DFT results

[MS2] Ag3Ga (Pm-3m): heat of formation = -0.04 eV atom⁻¹
[DFT (PBEsol)] Al3BN2P2 (P-4m2), +0.8% isotropic strain within the (001) plane (remark: without LO-TO splitting): highest optical phonon frequency at Γ = 708 1/cm
[HSE06 hybrid DFT] Heusler MnCo2Si (Fm-3m), +1.5% isotropic strain within the (110) plane: lowest Γ-point phonon frequency excluding acoustic modes (imaginary reported as negative) = 260.8 1/cm
[DFT (PBEsol)] GaAlS3 (R3c): static k value = 19.9
[HSE06 hybrid DFT] CdCuOS (P4/nmm) (remark: doubtful: it relaxed to a cell whose proportions differ from the given one's by over 8%; without LO-TO splitting): highest optical phonon frequency at Γ = 618 1/cm
[DFT (PBEsol)] Pb2SnSTe2 (Cm): unit cell dimension a = 7.603 Å, lattice parameter b = 4.390 Å, c-axis length = 10.73 Å, volumetric mass density = 7.607 g cm⁻³, average nearest-neighbour interatomic distance = 3.056 Å, mean bond length at the S site for 6-fold coordination = 2.952 Å
[DFT-LDA] AgRhCo4Al6 (I4/mmm): N(E) within ~0.4 eV of E_F = 0.451 states/eV per atom
[DFT-LDA] CuAlSeTe (Cc): orientationally averaged effective hole mass (harmonic average) = 0.261 m0